Formula  Space group  Case  Theory  Remark  Result
GaAlNP  P3m1  -  PET-OMAD-S (machine-learned potential)  -  frequency of the lowest Γ-point optical mode (negative values denote imaginary frequencies) 107.2 cm⁻¹
tetragonal KMgYN2  P-4m2  -  MACE-MPA-0 (machine-learned potential)  -  frequency of the lowest Γ-point optical mode (negative values denote imaginary frequencies) 39.47 cm⁻¹
CuPt-ordered GaP0.5As0.5  -  -  r²SCAN+D3(BJ)  -  frequency of the lowest Γ-point optical mode (negative values denote imaginary frequencies) 72.78 cm⁻¹
brucite MgH2O2  P-3m1  +4.5% shear deformation between [0001] and [1-100]  PBE+D3(BJ)  -  frequency of the lowest Γ-point optical mode (negative values denote imaginary frequencies) 280.1 cm⁻¹
NiCuAl2  P4/mmm  -  PBEsol  -  frequency of the lowest Γ-point optical mode (negative values denote imaginary frequencies) 153.9 cm⁻¹
trigonal SrCd2As2  P-3m1  +3% [1-100] uniaxial strain  PBEsol  -  frequency of the lowest Γ-point optical mode (negative values denote imaginary frequencies) 59.06 cm⁻¹
monoclinic ordered Si0.5Ge0.5  Pm  -2% [001] uniaxial strain  Tersoff (force field)  -  frequency of the lowest Γ-point optical mode (negative values denote imaginary frequencies) 112.8 cm⁻¹
YSc4N5  I4/m  -  r²SCAN+D3(BJ)-ATM  -  frequency of the lowest Γ-point optical mode (negative values denote imaginary frequencies) 199.4 cm⁻¹
hexagonal WTiC2  P-6m2  -  PBEsol  -  frequency of the lowest Γ-point optical mode (negative values denote imaginary frequencies) 257.6 cm⁻¹
orthorhombic YbScSi2  Amm2  -  PBE  -  frequency of the lowest Γ-point optical mode (negative values denote imaginary frequencies) 130.5 cm⁻¹
tetragonal HfRuTi2O8  P422  -  PET-OMat-S (machine-learned potential)  -  frequency of the lowest Γ-point optical mode (negative values denote imaginary frequencies) 120.2 cm⁻¹
tetragonal ordered HgSe0.5S0.5  P-4m2  -2.4% (100) biaxial strain  SevenNet-l3i5 (machine-learned potential)  -  frequency of the lowest Γ-point optical mode (negative values denote imaginary frequencies) 15.22 cm⁻¹
hexagonal YSeH  P-6m2  -  PBEsol  -  frequency of the lowest Γ-point optical mode (negative values denote imaginary frequencies) 192.0 cm⁻¹
orthorhombic ordered Ge0.5Si0.5O2  Cmmm  uniaxial [001] strain of +2.4%, laterally clamped  MACE-MPA-0 (machine-learned potential)  -  frequency of the lowest Γ-point optical mode (negative values denote imaginary frequencies) 201.4 cm⁻¹
Li3PS4  I-42m  -  r2SCAN  -  frequency of the lowest Γ-point optical mode (negative values denote imaginary frequencies) 104.1 cm⁻¹
ScZnAlO4  R3m  +2% biaxial strain in the (0001) plane  rigid-ion Morse (force field)  -  frequency of the lowest Γ-point optical mode (negative values denote imaginary frequencies) 135.0 cm⁻¹
rhombohedral LaLuAl2O6  R32  -  PBE  -  frequency of the lowest Γ-point optical mode (negative values denote imaginary frequencies) -110.1 cm⁻¹
Ag3Sn  Pm-3m  -  WC  -  frequency of the lowest Γ-point optical mode (negative values denote imaginary frequencies) 96.23 cm⁻¹
CSiO4  F-43m  -  PBEsol  -  frequency of the lowest Γ-point optical mode (negative values denote imaginary frequencies) -210.3 cm⁻¹; orientationally averaged electronic relative permittivity ε_r,∞ 2.327; direction-averaged n(0) 1.526; optical birefringence (extraordinary minus ordinary) 0.000
orthorhombic perovskite potassium niobium oxide  -  +1.5% shear deformation between [001] and [010]  PBE  doubtful  frequency of the lowest Γ-point optical mode (negative values denote imaginary frequencies) 31.02 cm⁻¹
CdI2  -  sheet, +1.5% biaxial strain in its plane  PBEsol+D3  -  frequency of the lowest Γ-point optical mode (negative values denote imaginary frequencies) 58.22 cm⁻¹
hexagonal Mn4GaAlC2  P-6m2  -  SevenNet-0 (machine-learned potential)  -  frequency of the lowest Γ-point optical mode (negative values denote imaginary frequencies) 67.49 cm⁻¹
ScInO3  R32  -  PBEsol  -  frequency of the lowest Γ-point optical mode (negative values denote imaginary frequencies) 155.8 cm⁻¹
alpha-rhodium sesquioxide  -  +1% (0001) biaxial strain  PBEsol  -  frequency of the lowest Γ-point optical mode (negative values denote imaginary frequencies) 196.9 cm⁻¹
AlB2-type hafnium diboride  P6/mmm  -0.8% [0001] uniaxial strain  PBEsol  -  frequency of the lowest Γ-point optical mode (negative values denote imaginary frequencies) 457.7 cm⁻¹
trigonal Sr2CaO3  P-3m1  -2.4% (0001) biaxial strain  rigid-ion Morse (force field)  -  frequency of the lowest Γ-point optical mode (negative values denote imaginary frequencies) 112.8 cm⁻¹
L10 NiFe  P4/mmm  +1% (001) biaxial strain  PBE  -  frequency of the lowest Γ-point optical mode (negative values denote imaginary frequencies) 201.5 cm⁻¹
AlB2-type tantalum diboride  -  -  r2SCAN  -  frequency of the lowest Γ-point optical mode (negative values denote imaginary frequencies) 404.5 cm⁻¹
antifluorite magnesium plumbide  -  -1.5% (001) biaxial strain  EAM (force field)  -  frequency of the lowest Γ-point optical mode (negative values denote imaginary frequencies) 149.5 cm⁻¹
orthorhombic PZT 50/50  Pmm2  -  MACE-MPA-0 (machine-learned potential)  doubtful: it relaxed to a cell whose proportions differ from the given one's by over 8%  frequency of the lowest Γ-point optical mode (negative values denote imaginary frequencies) 37.46 cm⁻¹
Ba2Sb  Pnma  -  PET-OMAD-S (machine-learned potential)  -  frequency of the lowest Γ-point optical mode (negative values denote imaginary frequencies) 38.45 cm⁻¹
tetragonal ordered Ta0.5Nb0.5N  P4/mmm  -  PET-MAD-S 1.6 (machine-learned potential)  -  frequency of the lowest Γ-point optical mode (negative values denote imaginary frequencies) -313.7 cm⁻¹